Crystal	Symmetry	System	Theory	Result
Ba12Cl5F19	P-62m	(10-10) surface, ending in F over Ba	r2SCAN	shift of the outer F atoms toward the vacuum, relative to the slab midplane -0.04 angstrom
GdPSeS₃	P2₁/m	-	HSE06	computed energy band gap of an isolated layer 2.96 eV